Crystal; Case; Method; Remark; Result
amorphous InGaZnO4; O atom (bonded to 2 In, 1 Ga and 1 Zn at 1.96 to 2.20 Å), defect-free, quenched sample 7; DFT-r2SCAN; "such values missed their lab check; a learned potential made the glass"; "electric quadrupole coupling constant C_Q of the O-17 nucleus -3.20 MHz; ηQ 0.07"
a-InGaZnO (In:Ga:Zn = 4:2:3); "O atom (bonded to 1 In, 1 Ga and 1 Zn; 3.34 Å from the defect) (the lower in coupling of 2 such) at an O vacancy holding one H (charge -1; as H on metal; the missing O was bonded to 2 In and 2 Zn; nearest metals In at 2.1 Å, Zn at 2.2 Å, Zn at 2.3 Å, In at 2.4 Å and In at 2.8 Å)"; HSE06 on r2SCAN geometries; "such values missed their lab check; a learned potential made the glass; it may ionize in a larger cell; metals trap two of the electrons, and in HSE06 such forms are almost never as stable as charge +1"; electric quadrupole coupling constant C_Q of the O-17 nucleus 4.35 MHz
a-InGaZnO (In:Ga:Zn = 2:1:1); "O atom (bonded to 1 In, 1 Ga and 1 Zn; 3.77 Å from the defect) at interstitial H (charge +1; as a hydroxyl; nearest metals Zn at 2.6 Å, In at 2.6 Å, In at 2.6 Å, Zn at 3.0 Å and Ga at 3.0 Å)"; HSE06 on r2SCAN geometries; "such values missed their lab check; a learned potential made the glass"; electric quadrupole coupling constant C_Q of the O-17 nucleus 5.30 MHz